| Formula | Symmetry | System | expt. | Method | Result |
|---|---|---|---|---|---|
| rhombohedral RaSrNI | R-3m | - | - | DFT-HSE06 | calculated E_gap 2.04 eV |
| cubic Ti3WN4 | Pm-3m | - | - | DFT-r2SCAN | modulus of rigidity (G) 172 GPa; modulus of elasticity 438 GPa |
| Ag2InGaTe2Se2 | C2 | - | - | DFT-r2SCAN | modulus of rigidity (G) 15 GPa; modulus of elasticity 41 GPa |
| tetragonal Zr5H8 | I4/m | element: H | - | r²SCAN, harmonic | single-axis r.m.s. atomic displacement √⟨u²⟩ of H at T = 298 K (r2SCAN meta-GGA) 0.133 Å |
| Fe3B2 | P4/mbm | (221) surface | - | DFT-r2SCAN | γ_surf 2.85 J/m² |
| monoclinic SiTeS | P21/c | - | - | DFT-r2SCAN | volumetric mass density 3.32 g cm⁻³; formation energy with respect to competing phases 24 meV atom⁻¹; cohesive energy 3.71 eV atom⁻¹ |
| rhombohedral Ba3Mn2O8 | R-3m | - | - | DFT-HSE06 | calculated E_gap 3.64 eV |
| orthorhombic ZrFeSi | Pnma | - | - | DFT-r2SCAN | incompressibility 152 GPa |
| Sc4Rh7Ge6 | Im-3m | - | - | DFT-r2SCAN | incompressibility 166 GPa |
| tetragonal ZrNbCu | P4/nmm | - | - | DFT-r2SCAN | volumetric mass density 7.83 g cm⁻³; formation energy with respect to competing phases 34 meV atom⁻¹; cohesive energy 5.41 eV atom⁻¹; density of states at the Fermi level 0.84 per eV per atom |
| inverse spinel Zn2SnO4 | Imma | - | Zn2SnO4 (spinel, Fd-3m): density 6.393 g/cm³ (X-ray density) | DFT-r2SCAN | volumetric mass density 6.42 g cm⁻³; formation energy with respect to competing phases 19 meV atom⁻¹; cohesive energy 4.23 eV atom⁻¹ |
| ScTi3N4 | R-3m | double counting: following, bands: pbesol, kelvin: 600 | - | PBEsol+DMFT at 600 K, paramagnetic | DMFT bandgap Eg in the PM phase 0.0 eV; DMFT mass enhancement 1/Z 1.18; Sommerfeld coefficient γ per formula unit from DMFT 8.9 mJ/(mol K²); long-time local moment from DMFT 0.11 μB; instantaneous local moment (DFT+DMFT) 1.425 μB |
| trigonal Ba3Ga3TaSi2O14 | P321 | - | - | the RPA on formation and cohesion (on r²SCAN's orbitals) | RPA cohesive energy 5.77 eV atom⁻¹; formation energy in the random phase approximation -2.94 eV atom⁻¹ |
| monoclinic Ba8Bi4O17 | Cm | - | - | GW (G0W0@r²SCAN) | calculated E_gap 2.32 eV |
| trigonal Ca(SH)2 | P-3m1 | - | - | diffusion Monte Carlo on cohesion (with LDA's fixed nodes) | cohesive energy E_coh from diffusion quantum Monte Carlo 3.55 eV atom⁻¹ |
| trigonal SrMg2Bi2 | P-3m1 | - | - | AFQMC on cohesion (with the RPA's size correction) | atomisation energy per atom calculated with AFQMC 2.76 eV atom⁻¹; ratio of the correlation contribution to the total cohesive energy 47 % |